Relaxed structures from a DFT study of these cases:
- a 2-atom Au cluster on bare InP(110)
- a single Au adatom on bare InP(110)
- a 3-atom Au cluster on bare InP(110)
- a 4-atom Au cluster on bare InP(110)
- a 5-atom Au cluster on bare InP(110)
- a 6-atom Au cluster on bare InP(110)

They can include metastable forms and reference structures, such as a clean host or a free molecule. Learned potentials proposed many of the starting structures, and made any amorphous part.

A slab (Au6In30P30), relaxed in PBEsol with the first 24 atoms held:
66
Lattice="12.4857 0 0 0 11.7716 0 0 0 27.3" pbc="T T F"
P 2.081 1.657 2.001
P 6.243 1.657 2.001
P 10.405 1.657 2.001
P 2.081 7.543 2.001
P 6.243 7.543 2.001
P 10.405 7.543 2.001
In 0 0.414 2.651
In 4.162 0.414 2.651
In 8.324 0.414 2.651
In 0 6.3 2.651
In 4.162 6.3 2.651
In 8.324 6.3 2.651
In 2.081 2.927 4.232
In 6.243 2.927 4.232
In 10.405 2.927 4.232
In 2.081 8.813 4.232
In 6.243 8.813 4.232
In 10.405 8.813 4.232
P 0 4.406 4.312
P 4.162 4.406 4.312
P 8.324 4.406 4.312
P 0 10.292 4.312
P 4.162 10.292 4.312
P 8.324 10.292 4.312
P 2.087 7.357 6.347
In 8.302 0.024 6.379
In 4.162 0.051 6.358
In 12.446 0.055 6.368
P 2.061 1.52 6.386
P 6.241 1.543 6.409
P 10.368 1.552 6.425
In 8.344 5.846 6.447
In 0.018 5.861 6.401
In 4.189 5.901 6.36
P 10.434 7.35 6.363
P 6.272 7.359 6.359
P 8.299 10.106 8.322
P 4.196 4.485 8.434
P 4.129 10.231 8.353
P 0.033 10.342 8.433
In 2.122 3.035 8.461
P 12.479 4.462 8.534
In 2.04 8.769 8.465
In 10.472 8.774 8.484
In 6.282 2.979 8.575
In 10.384 2.991 8.596
P 8.322 4.52 8.63
In 6.146 8.662 8.552
In 4.126 0.266 10.042
In 8.519 0.065 10.062
In 0.288 0.405 10.16
In 3.852 6.162 10.348
In 12.443 6.34 10.269
P 6.369 1.226 10.547
In 8.166 6.37 10.481
P 10.533 1.395 10.685
P 2.323 1.835 10.781
P 1.96 7.724 10.761
P 6.017 7.713 10.904
P 10.271 7.856 10.857
Au 3.617 3.7 11.67
Au 6.278 2.958 11.993
Au 10.412 3.222 12.028
Au 5.781 5.507 12.048
Au 10.578 5.805 12.096
Au 8.238 4.675 12.727

A slab (Au6In30P30), relaxed in rev-vdW-DF2 with the first 24 atoms held:
66
Lattice="12.4857 0 0 0 11.7716 0 0 0 27.3" pbc="T T F"
P 2.081 1.657 2.001
P 6.243 1.657 2.001
P 10.405 1.657 2.001
P 2.081 7.543 2.001
P 6.243 7.543 2.001
P 10.405 7.543 2.001
In 0 0.414 2.651
In 4.162 0.414 2.651
In 8.324 0.414 2.651
In 0 6.3 2.651
In 4.162 6.3 2.651
In 8.324 6.3 2.651
In 2.081 2.927 4.232
In 6.243 2.927 4.232
In 10.405 2.927 4.232
In 2.081 8.813 4.232
In 6.243 8.813 4.232
In 10.405 8.813 4.232
P 0 4.406 4.312
P 4.162 4.406 4.312
P 8.324 4.406 4.312
P 0 10.292 4.312
P 4.162 10.292 4.312
P 8.324 10.292 4.312
In 4.165 0.048 6.394
In 8.305 0.018 6.417
In 12.448 0.051 6.403
P 2.063 1.535 6.425
P 6.245 1.558 6.447
In 0.015 5.836 6.445
In 4.189 5.872 6.407
P 10.43 7.344 6.395
P 2.086 7.351 6.374
P 6.27 7.355 6.391
P 10.369 1.566 6.464
In 8.341 5.821 6.496
P 8.297 10.112 8.384
P 4.132 10.232 8.408
P 4.2 4.49 8.53
In 2.042 8.75 8.519
P 0.025 10.329 8.478
In 2.127 3.008 8.557
P 12.481 4.463 8.619
In 6.149 8.643 8.616
In 10.462 8.745 8.551
In 6.287 2.962 8.659
In 10.383 2.969 8.684
P 8.326 4.529 8.731
In 8.513 0.006 10.219
In 4.113 0.211 10.187
In 0.271 0.331 10.297
In 12.463 6.338 10.392
In 3.867 6.165 10.481
In 8.181 6.375 10.631
P 6.36 1.216 10.671
P 10.526 1.391 10.814
P 2.298 1.807 10.908
P 1.975 7.767 10.866
P 6.03 7.756 11.018
P 10.286 7.886 10.975
Au 3.568 3.717 11.867
Au 6.284 2.941 12.162
Au 10.477 3.209 12.222
Au 5.775 5.521 12.248
Au 10.644 5.821 12.296
Au 8.263 4.691 12.928

A slab (Au6In30P30), relaxed in PBEsol with the first 24 atoms held:
66
Lattice="12.4857 0 0 0 11.7716 0 0 0 27.3" pbc="T T F"
P 2.081 1.657 2.001
P 6.243 1.657 2.001
P 10.405 1.657 2.001
P 2.081 7.543 2.001
P 6.243 7.543 2.001
P 10.405 7.543 2.001
In 0 0.414 2.651
In 4.162 0.414 2.651
In 8.324 0.414 2.651
In 0 6.3 2.651
In 4.162 6.3 2.651
In 8.324 6.3 2.651
In 2.081 2.927 4.232
In 6.243 2.927 4.232
In 10.405 2.927 4.232
In 2.081 8.813 4.232
In 6.243 8.813 4.232
In 10.405 8.813 4.232
P 0 4.406 4.312
P 4.162 4.406 4.312
P 8.324 4.406 4.312
P 0 10.292 4.312
P 4.162 10.292 4.312
P 8.324 10.292 4.312
P 2.084 1.483 6.369
P 6.24 1.483 6.369
P 10.405 1.478 6.356
In 0.002 5.923 6.391
In 4.162 5.9 6.391
In 8.322 5.923 6.391
P 2.101 7.411 6.394
P 6.223 7.411 6.394
P 10.405 7.399 6.365
In 0.001 11.767 6.379
In 4.162 11.759 6.412
In 8.323 11.767 6.379
In 2.04 3.017 8.411
In 6.284 3.017 8.411
In 10.405 2.98 8.426
P -0.001 10.179 8.391
P 8.324 10.179 8.391
P 4.162 4.424 8.485
P 8.349 4.474 8.466
P 12.461 4.474 8.466
In 2.107 8.75 8.606
In 6.217 8.75 8.606
In 10.405 8.652 8.607
P 4.162 10.368 8.573
In 0.082 0.256 10.023
In 8.243 0.256 10.023
In 4.162 0.545 10.212
In 4.163 6.307 10.197
P 10.405 1.404 10.519
In 0.007 6.047 10.52
In 8.319 6.047 10.52
P 1.973 1.737 10.693
P 6.351 1.737 10.693
P 2.076 7.52 10.82
P 6.249 7.52 10.82
P 10.405 7.496 10.824
Au 0.834 3.518 11.712
Au 7.489 3.518 11.712
Au 10.4 3.297 11.769
Au 8.986 5.221 13.052
Au 11.821 5.22 13.051
Au 10.405 6.406 14.885

A slab (Au6In30P30), relaxed in rev-vdW-DF2 with the first 24 atoms held:
66
Lattice="12.4857 0 0 0 11.7716 0 0 0 27.3" pbc="T T F"
P 2.081 1.657 2.001
P 6.243 1.657 2.001
P 10.405 1.657 2.001
P 2.081 7.543 2.001
P 6.243 7.543 2.001
P 10.405 7.543 2.001
In 0 0.414 2.651
In 4.162 0.414 2.651
In 8.324 0.414 2.651
In 0 6.3 2.651
In 4.162 6.3 2.651
In 8.324 6.3 2.651
In 2.081 2.927 4.232
In 6.243 2.927 4.232
In 10.405 2.927 4.232
In 2.081 8.813 4.232
In 6.243 8.813 4.232
In 10.405 8.813 4.232
P 0 4.406 4.312
P 4.162 4.406 4.312
P 8.324 4.406 4.312
P 0 10.292 4.312
P 4.162 10.292 4.312
P 8.324 10.292 4.312
P 2.085 1.494 6.406
P 6.239 1.494 6.406
P 10.405 1.489 6.395
In 0.001 5.901 6.436
In 4.162 5.883 6.434
In 8.322 5.901 6.436
P 2.099 7.41 6.427
P 6.225 7.41 6.427
P 10.405 7.399 6.396
In 4.162 11.75 6.449
In 0.002 11.759 6.416
In 8.322 11.759 6.416
In 2.039 3.003 8.491
In 6.285 3.002 8.491
In 10.405 2.966 8.506
P 8.326 10.18 8.453
P 12.484 10.18 8.453
P 4.162 4.434 8.57
P 8.35 4.485 8.56
P 12.46 4.486 8.561
P 4.162 10.352 8.624
In 10.405 8.629 8.672
In 2.103 8.722 8.677
In 6.221 8.722 8.677
In 0.081 0.214 10.165
In 8.243 0.213 10.164
In 4.162 0.482 10.342
In 4.162 6.294 10.352
P 10.405 1.409 10.642
In 0.001 6.05 10.665
In 8.324 6.05 10.663
P 1.983 1.726 10.804
P 6.34 1.725 10.804
P 10.405 7.542 10.943
P 2.072 7.556 10.951
P 6.253 7.556 10.951
Au 10.398 3.29 11.948
Au 0.9 3.533 11.893
Au 7.421 3.532 11.893
Au 8.949 5.238 13.241
Au 11.856 5.236 13.24
Au 10.404 6.468 15.063
